At the PBEsol ΔSCF on r²SCAN+rVV10 geometries level, a surface Cu atom (bonded to 9 Cu, and to Cl of the adsorbate; 0.1 Å above the adsorbate-free surface's top heavy atom; one of 3 alike) beside the adsorbed product of the step AlCl3 → AlCl2* + Cl* on pristine copper (111) substrate (θ = 1.14 nm⁻²) (remark: its lab check passed, but had no case like this; the product may have lower forms) shows a Cu 2p3/2 binding energy (referenced to the Fermi level, calibrated to one measured line) of 932.56 eV and a Cu 2p3/2 core-level shift with respect to the substrate line of -0.25 eV.